NbVO5 (space group Pnma), Hf substituting for V, 1 in 4
functional: PBEsol
substitution energy E_sub: 0.5 eV

TiSn3S4Te4 (space group C2), Nb substituting for Sn (next to 2 S and 4 Te), 1 in 6
functional: rev-vdW-DF2
remark: doubtful: it includes the strain energy of another functional's geometry
substitution energy E_sub: -1.8 eV

Ta₂AuAl (space group Immm, No. 71), Au-site Cu (Cu(Au)), substitution level 1/9
functional: r2SCAN
substitution energy E_sub: 0.7 eV

Sr₂Rh₄BiSb₃ (space group C222, No. 21), Sb-site Cd (Cd(Sb)) (5-fold site), substitution level 1/9
functional: AM05
remark: doubtful: it includes the strain energy of another functional's geometry
substitution energy E_sub: 1.5 eV